First-principles data

## Mg2Zn5O7 (R3m, #160)
MACE-MPA-0+D3(BJ) (machine-learned potential) results
formation enthalpy: -1.93 eV atom⁻¹

## WReS4, 2D slab
DFT-PBE results
calculated VBM–CBM gap: 0.00 eV

## Ga2AlInAs3Sb (Pmm2), -4.5% biaxial strain in the (010) plane, other dimensions held
DFT-PBEsol results
average distance from each atom to its closest neighbor: 2.440 Å
minimum first-shell coordination distance d_min of Al: 2.395 Å
longest Al–X distance (X = first-shell neighbor): 2.403 Å

## ordered In0.75Ga0.25Se0.75S0.25 (P3m1, #156), +1.2% biaxial strain parallel to (0001)
PBE+D3(BJ) results
a: 3.966 Å
unit-cell parameter c: 16.28 Å
theoretical density: 5.115 g/cm^3
average distance from each atom to its closest neighbor: 2.592 Å
minimum first-shell coordination distance d_min of In: 2.555 Å
longest In–X distance (X = first-shell neighbor): 2.793 Å

## WNi (R-3m, #166)
LAK results
DOS near E_F (about ±0.2 eV): 1.004 states/eV per atom
mean Fermi speed: 4.507 10⁵ m/s

## ordered Hf0.5Zr0.5 (P-6m2, #187)
DFT-PBE results
theoretical density: 9.742 g/cm^3
average distance from each atom to its closest neighbor: 3.166 Å
a: 3.218 Å
unit-cell parameter c: 5.127 Å
shortest Zr–X distance (X any atom): 3.166 Å

## Ti3ReS5Se3 (P3m1, #156), lattice fixed to that of Mo3ReS5Se3
DFT-HSE06 results
largest local spin magnetic moment μ_spin: 0.460 μ_B

## ordered Ga0.5Al0.5As0.5P1.5 (P3m1, #156)
DFT-r2SCAN results
mean atomic volume: 21.0 A^3/atom

## Hf2ZrSiO8 (Pmm2), on the lattice of Hf2ZrTiO8
DFT-PBEsol results
calculated direct gap E_g,dir: 1.438 eV

## ordered Hf0.25Zr0.5Ti0.25N (Pmm2, #25), -3% biaxial strain parallel to (001)
DFT (LDA) results
calculated VBM–CBM gap: 0.00 eV

## MnFe5 (P-3m1, #164), +0.75% biaxial strain parallel to (0001)
MACE-MPA-0 (machine-learned potential) results
strain energy per atom: 1.369 meV per atom
mean in-plane normal stress in the tension-positive convention: 2.526 GPa

## SnPtS2Te2 (P2/m, #10), -0.75% biaxial strain parallel to (001)
DFT-PBEsol results
mean atomic volume: 23.9 A^3/atom

## GeBiSb3Te7 (P3m1, #156), -0.8% uniaxial deformation along [1-100]
rev-vdW-DF2 results
calculated VBM–CBM gap: 0.17 eV

## ordered ZnSe0.5Te0.5 (P3m1, #156), +1.5% biaxial strain parallel to (11-20)
HSE06@PBE results
calculated direct gap E_g,dir: 1.051 eV
measured: unstrained ZnSe0.5Te0.5 (alloy, F-43m): band gap 2.12 eV

## Nb5Al2C3 (R-3m, #166)
DFT-PBE results
mean atomic volume: 14.0 A^3/atom

## Ce2ZrO6 (P-3m1), +0.8% biaxial strain in the (0001) plane
DFT-PBE results
remark: without LO-TO splitting
highest optical phonon frequency at Γ: 543 cm^-1

## CrF2 (P2_1/c, #14), +2.25% axial strain along [100] at fixed cross-section
DFT-PBEsol results
magnetization M: 1.33 μB per atom

## ordered Ba0.5Ca0.5TiO3 (P4/mmm, #123), +1% uniaxial deformation along [110]
rigid-ion Morse (force field) results
mean atomic volume: 12.2 A^3/atom

## CuAlW2O8 (P2)
DFT-PBEsol results
remark: doubtful
electron effective mass: 2.21 m_e

## PdCoNi6 (R-3m, #166)
PET-OMat-S (machine-learned potential) results
mean atomic volume: 11.5 A^3/atom

## EuSrVO4 (I4mm)
LAK results
remark: doubtful
DOS near E_F (about ±0.2 eV): 0.531 states/eV per atom
spin polarisation of the electronic states near the Fermi level: 99.97 %

## Te2SeO9 (P-3m1, #164), under 16 GPa pressure
PBE+D3(BJ) results
calculated VBM–CBM gap: 0.00 eV

## Pb2ZrSnO6 (R3m), +1.6% biaxial strain in the (0001) plane, other dimensions held
GLLB-SC results
calculated direct gap E_g,dir: 5.139 eV

## hexagonal La2O3 (P-3m1, #164), -1% uniaxial deformation along [1-100]
DFT-PBE results
strain energy per atom: 0.379 meV per atom
uniaxial stress (+ tensile, − compressive): -0.736 GPa